At the HSE06 on r2SCAN geometries level, an O atom (neighbours Ga at 1.84 Å (which has 4 O), In at 2.23 Å (4 O), Zn at 2.35 Å (5 O), In at 2.40 Å (6 O); 5.22 Å from the defect) at an O vacancy holding one H (charge 0; as H on metal; the missing O was bonded to 3 In; nearest metals In at 2.0 Å, In at 2.2 Å, In at 2.3 Å, Zn at 3.1 Å and In at 3.1 Å) in InGaZnO₄ in the amorphous phase (remark: not checked against measurements; a learned potential made the glass; the structure isn't a minimum in HSE06; it may ionize in a larger cell; this form is never the stable one in HSE06) shows a Fermi contact coupling A_iso of ¹⁷O of -40.4 MHz, a smallest-magnitude principal component of the oxygen-17 hyperfine interaction of -32.8 MHz, a ¹⁷O hyperfine principal value (intermediate in magnitude) of -33.1 MHz and a principal value of A(¹⁷O) with the largest magnitude of -55.2 MHz.